According to r2SCAN+U, KDy2NiO5 (P21/c) (remark: 4f moments left out; the magnetic order is undecided) has a maximum on-site magnetic moment of 0.82 μ_B, a Js of 0.00 T and an energy advantage of parallel spin alignment over the best alternative arrangement of -0.3 meV per magnetic atom.
According to r2SCAN+U with independent particles and r2SCAN+U's gap, at 589 nm, LiMnVO4 (Cmcm) (gap: own, wavelength: 589, thickness: 500) has a refractive index at 589 nm (for photon energies below the direct gap) of 2.42 and a double refraction at 589 nm (if that is longer than the direct-gap wavelength) of 0.173.
At the HSE level, Pb2YbF6 (P-62m) shows a calculated band-gap energy of 0.00 eV.
At the r²SCAN level, Na3VO4 (P-43n) shows a calculated minimum direct energy gap of 4.16 eV.
According to GGA-PBE, MgTiN2 (Pnma) has a net spin moment of 0.00 μB per atom.
Experimentally, VN (Fm-3m) has a density of 6.13 g/cm³ (298 K). Experimentally, VN (cubic, Fm-3m) has a cohesive energy of 6.24 eV per atom (atomization enthalpy at 298 K, thermochemical cycle). According to r²SCAN, WC-type VN has a density ρ of 6.35 g cm⁻³, a ΔE vs. competing phases of -187 meV/atom, an E_coh of 6.07 eV atom⁻¹ and an electronic density of states at the Fermi level N(EF) of 0.10 per eV per atom.
At the r2SCAN+rVV10 level, Ba2AuN (Pbcm) shows a calculated band-gap energy of 0.09 eV.
Measurements on BiTaO4 (phase not stated) find a density of 9.149 g/cm³ (from XRD lattice parameters). According to r²SCAN, orthorhombic BiTaO4 has a density ρ of 9.06 g cm⁻³, a ΔE vs. competing phases of -32 meV/atom and an E_coh of 6.03 eV atom⁻¹.